orthorhombic ZnZr₃N in Cmcm | r2SCAN | mean Bader effective charge Q_B of Zr: 1.22 e | mean Bader effective charge Q_B of Zn: -1.66 e | mean Bader effective charge Q_B of N: -1.99 e
monoclinic trizinc tellurate in C2/c | r2SCAN | electron band mass: 0.28 m0